At the B3LYP level, Hg(Mg) (site 4 of 4) in MgS (space group No. 186) (1 out of 24) shows a computed widest gap in the density of states around E_F of 4.229 eV and a computed energy gap between occupied and unoccupied states of 4.229 eV.

According to MACE-MPA-0 (machine-learned potential), Ta3SiC4 (space group P-43m) has a ΔH_f of 0.04 eV per atom.

At the DFT (r2SCAN) level, Ca12BiP2Sb3O3 (space group Fmm2) (remark: doubtful: it includes the strain energy of another functional's geometry) shows a ΔH_f of -1.84 eV per atom.

At the SevenNet-l3i5 (machine-learned potential) level, ordered Hf0.5Ti0.5H (space group No. 6) shows a bulk modulus of 136 GPa.

At the DFT (PBE) level, V(Zr)^{0} in ordered Zr0.5Ti0.5O2 (space group No. 119) (biaxial ε_∥ = -1% on (001), 30 atoms/cell) shows a total spin moment per cell of 4 Bohr magnetons and a highest spin magnetic moment among all atomic sites of 0.620 Bohr magnetons.

According to Stillinger-Weber (force field), ordered ZnS0.2Se0.4Te0.4 (space group No. 160) has a volume of 24.6 Å3/atom.

At the DFT (PBE) level, ordered Na0.5Li0.5CrO2 (space group No. 2) shows a length of lattice vector a of 2.932 Å, a lattice constant b of 5.147 Å and a lattice parameter c of 5.408 Å.

According to DFT (PBE), the (100) face of ordered Sc0.5Al0.5N (space group No. 12) (13.1 Å thin film) has a VBM depth below vacuum of 4.05 eV.